Computed values

r2SCAN+rVV10 gives D8m W₅Si₃(100) on cubic CaSe(100) a shortest distance across of 2.59 Å and an interface dipole of 1.17 eV.